Simulation summary

We ran r²SCAN+rVV10 on the reaction Ru(tmm)(CO)3 → Ru(tmm)(CO)2* + CO (Ru(tmm)(CO)3 = tricarbonyl(trimethylenemethane)ruthenium) on amorphous SiO2 with 4.1 Si-CH3 per nm² (1.45 nm² cell) (remark: not checked against measurements; may include the release of crowding strain; one patch of a glass that a learned potential made; the slab may have a lower form) and found that its reaction energy (from the separated reactants to the adsorbed products) is 0.94 eV, its reaction energy (from the separated reactants to the separated products) is 1.16 eV and its desorption energy of the gaseous product is 0.21 eV.

When the bond scission of adsorbed NH3 that gives NH2* and H* on tungsten (110) is calculated with rev-vdW-DF2 (remark: not checked against measurements), the reaction energy (each species adsorbed separately) is -0.87 eV.

When the bond scission of adsorbed PFO that gives PO* and F* on ruthenium (0001) is calculated with r²SCAN+rVV10//rev-vdW-DF2 (remark: not checked against measurements), the reaction energy (each species adsorbed separately) is 0.17 eV.

When conversion of the ring species cyclo[C(CH2CH3)CH2CH2CH2CH2CH]* to cyclo[C(CH2CH3)CH2CH2CH2CHCH]* with release of H* onto Mo(111) is calculated with RPBE//rev-vdW-DF2 (remark: not checked against measurements), the reaction energy (each species adsorbed separately) is -0.41 eV.

We ran HSE06-D3(BJ)//r²SCAN+rVV10 on the reaction Cl* + H* → HCl(g) (recombinative desorption) at the two atoms of one dimer (Si-Cl and Si-H) on otherwise H-covered Si(001)-2×1, calculated in a cell of four dimers (1.18 nm² cell) (remark: not checked against measurements) and found that its reaction energy (to the separated products) is 3.02 eV.

We ran r²SCAN+rVV10//rev-vdW-DF2 on *TiF4 + *AlH2 → *AlH2F + *TiF3 on Al-terminated Al3Ti(110) (remark: this method puts whole depositions too far uphill; may include the slab's own magnetism) and found that its reaction energy (each species adsorbed separately) is 0.35 eV.

We ran ωB97M-V//r²SCAN+rVV10 on the reaction NH2* + nPrCOOH → C4H7O2* + NH3 (nPrCOOH = butanoic acid) on amorphous Si3N4 with 4.3 NH2 and 4.3 NH per nm² (1.16 nm² cell) (remark: not checked against measurements; its edge-sharing tetrahedra may be unusually reactive; one patch of a glass that a learned potential made; the slab has a lower form) and found that its reaction energy (from the separated reactants to the adsorbed products) is -1.06 eV, its reaction energy (from the separated reactants to the separated products) is -0.83 eV and its desorption energy of the gaseous product is 0.24 eV.

We ran rev-vdW-DF2 on the reaction Al(hfac)Cl* → Al(hfac)* + Cl* on Al-terminated θ-CuAl2(001) (hfac: hexafluoroacetylacetonate) (remark: this method puts whole depositions too far uphill) and found that its reaction energy (each species adsorbed separately) is 0.71 eV.

When the etch step *HfBr2 + HBr(g) → *HfBr2-Br + H (on 1 O) (HBr splitting its H-Br bond; once the site has reacted with 2 HBr) on bare monoclinic HfO2(001) (1.06 nm² cell) is calculated with HSE06-D3(BJ)//r²SCAN+rVV10 (remark: not checked against measurements; other bonds change too; the product isn't quite the equation's; the surface is metastable, as it has a lower form), the reaction energy (from the separated reactants to the product) is -1.52 eV.

We ran r²SCAN+rVV10//rev-vdW-DF2 on the reaction cyclo[CH2CH2CH2CHCH]* → cyclo[CH2CH2CHCHCH]* + H* on Si-terminated NiSi2(111) (remark: not checked against measurements) and found that its reaction energy (each species adsorbed separately) is 0.15 eV.

We ran optB88-vdW//r²SCAN+rVV10 on the reaction O-H* + HfCl4 → O-HfCl3* + HCl at a full inhibitor layer of aniline (bound by aniline + OH* → C6H6N* + H2O; 2.7 per nm²) on native oxide of molybdenum, modeled as amorphous MoO3 with 4.1 OH per nm² (1.46 nm² supercell) (remark: not checked against measurements; a structure isn't fully relaxed; one patch of a glass that a learned potential made) and found that its reaction energy (from the separated reactants to the separated products) is -0.78 eV.

We ran r²SCAN+rVV10//rev-vdW-DF2 on the reaction H2* → 2 H* on Si-terminated tetragonal MoSi2(112) precovered with 14.5 O per nm² (surface cell area 1.24 nm²) (remark: not checked against measurements; the surface itself rearranges; the layer has a lower arrangement that the search missed; may include a further rebuilding of the surface) and found that its reaction energy (each species adsorbed separately) is -1.04 eV.

When the reaction [C2H3O2]* + Ru(dmbd)(CO)3 → [C2H3O2]Ru(dmbd)(CO)2* + CO (Ru(dmbd)(CO)3 = tricarbonyl(2,3-dimethylbutadiene)ruthenium) at a full inhibitor layer of acetic acid (bound by AcOH → C2H3O2* + ½ H2; 5.6 per nm²), less one molecule per cell, on bare TiN(100) (1.78 nm² cell) is calculated with r²SCAN+rVV10 (remark: not checked against measurements; a spectator ligand has slipped on or left its metal), the reaction energy (from the separated reactants to the adsorbed products) is 1.62 eV.

When the reaction O-H* + PH3 → O-PH2* + H2 on amorphous Si2N2O with surface coverages of 1.7 nm⁻² for NH2, 3.4 nm⁻² for OH and 3.4 nm⁻² for NH (1.18 nm² supercell) is calculated with ωB97M-V//r²SCAN+rVV10 (remark: not checked against measurements; its edge-sharing tetrahedra may be unusually reactive; one patch of a glass that a learned potential made; the gaseous product is hardly bound there; the slab has a lower form), the reaction energy (from the separated reactants to the adsorbed products) is 0.25 eV.

We ran rev-vdW-DF2 on NO* dissociation to N* and O* on the Rh(211) surface (remark: not checked against measurements) and found that its reaction energy (each species adsorbed separately) is -1.04 eV.

We ran r²SCAN+rVV10//rev-vdW-DF2 on the surface reaction H2(ads) → 2 H(ads) on Si-terminated IrSi(011) (lattice constants b < a < c) (remark: not checked against measurements) and found that its reaction energy (each species adsorbed separately) is -0.99 eV.

When the reaction CH3CH* → CH2CH* + H* on Cu(111) is calculated with rev-vdW-DF2 (remark: not checked against measurements), the reaction energy (each species adsorbed separately) is 0.13 eV.

When the reaction Ta((CH3)3CN)(N(CH3)2)3(NH2)* → Ta((CH3)3CN)(HN(CH3)2)(N(CH3)2)2(NH)* on N-terminated ε-TaN(10-11) is calculated with RPBE//rev-vdW-DF2 (remark: this method puts whole depositions too far uphill), the reaction energy (each species adsorbed separately) is -0.08 eV.

When splitting of chemisorbed (CH3)3CNH into adsorbed (CH3)3CN and a hydrogen adatom on Al-terminated Al3Ta(110) is calculated with r²SCAN+rVV10//rev-vdW-DF2 (remark: not checked against measurements), the reaction energy (each species adsorbed separately) is 0.40 eV.

We ran HSE06-D3(BJ)//r²SCAN+rVV10 on the ligand transfer F* + Si(CH3)3(NMe2) → NMe2* + SiF(CH3)3, which hands NMe2 to a top Al atom (originally bonded to 3 O and 3 F) on fluorinated alpha-Al2O3(0001), 15.3 F/nm² (1.37 nm² surface cell) (remark: not checked against measurements; a surface atom is also pulled from its site; the product has a lower form) and found that its reaction energy (from the separated reactants to the separated products) is 2.34 eV and its desorption energy of the gaseous product is 0.88 eV.

When the surface reaction OSiO_ads → SiO_ads + O_ads on IrAl(110), Al/Ir termination is calculated with r²SCAN+rVV10//rev-vdW-DF2 (remark: not checked against measurements; a pose that displaces a surface atom is lower), the reaction energy (each species adsorbed separately) is 0.78 eV.

When Si3H8(a) + Cl(a) → SiH3SiH2SiH2(a) + HCl(a) on C54 TiSi2(111) (Si-terminated) is calculated with r²SCAN+rVV10//rev-vdW-DF2 (remark: not checked against measurements), the reaction energy (each species adsorbed separately) is 0.66 eV.

We ran r²SCAN+rVV10//rev-vdW-DF2 on Mo(HBr)(NH2)Br2* → Mo(NH2)Br2* + HBr* on the Mo/N-terminated β-Mo2N(001) surface (remark: this method puts whole depositions too far uphill) and found that its reaction energy (each species adsorbed separately) is -0.16 eV.

We ran RPBE//rev-vdW-DF2 on the surface reaction CH3NHCHCH_ads → CH3NCHCH_ads + H_ads on CoSi(100), Co/Si termination (remark: not checked against measurements) and found that its reaction energy (each species adsorbed separately) is 0.16 eV.